Simulation summary

Calculations on Fe on the Cr site in CrTa3C4 (P4/mmm) (1-in-4 replacement) with DFT-HSE06 yield an average DOS within approximately ±0.4 eV of the Fermi level of 0.244 states/eV per atom, a spin polarization near the Fermi level of 17.85 %, a net magnetic moment of the simulation cell (spin only) of 10.76 μ_B and a highest spin magnetic moment among all atomic sites of 2.975 μ_B.
With rev-vdW-DF2, we obtain for W on the Ti site in TiZrGe (I4/mmm) (1-in-10 replacement) an average DOS within approximately ±0.4 eV of the Fermi level of 0.853 states/eV per atom.
With r2SCAN+SOC, we obtain for Pt5Rh (P4/mmm) an average DOS within approximately ±0.4 eV of the Fermi level of 1.407 states/eV per atom.
With r2SCAN-L, we obtain for Ti substituting for V (13-fold site) in V3Pd2 (I4/mmm) (1 in 15) an average DOS within approximately ±0.4 eV of the Fermi level of 0.917 states/eV per atom.
With DFT-r2SCAN, we obtain for Ni on the Fe site (next to 2 Al and 12 Fe) in triiron aluminide (P4/mmm) (1-in-24 replacement) an average DOS within approximately ±0.4 eV of the Fermi level of 0.540 states/eV per atom, a spin polarization near the Fermi level of -36.91 %, a net magnetic moment of the simulation cell (spin only) of 58.21 μ_B and a highest spin magnetic moment among all atomic sites of 2.775 μ_B.
With DFT-HSE06, we obtain for K on a lattice site in rhombohedral elemental bismuth (1-in-32 replacement) an average DOS within approximately ±0.4 eV of the Fermi level of 0.261 states/eV per atom.
Calculations on Se on the P site in Nb3TaAs2P2 (C2) (doped with 25% selenium) with SCAN yield an average DOS within approximately ±0.4 eV of the Fermi level of 0.296 states/eV per atom.
With r2SCAN+D3(BJ), we obtain for a neutral H interstitial in TaWV2S8 (P-6m2) (36-atom cell) an average DOS within approximately ±0.4 eV of the Fermi level of 0.282 states/eV per atom, a spin polarization near the Fermi level of -44.28 %, a net magnetic moment of the simulation cell (spin only) of 6.681 μ_B and a highest spin magnetic moment among all atomic sites of 0.971 μ_B.